According to PBE0+D3(BJ)-ATM, BaSrHf2O6 (Pmm2, #25) has a calculated E_g of 5.97 eV.
At the PET-OMat-S (machine-learned potential) level, Zr5Al2C3 (R-3m) shows a C44 of 86.94 GPa.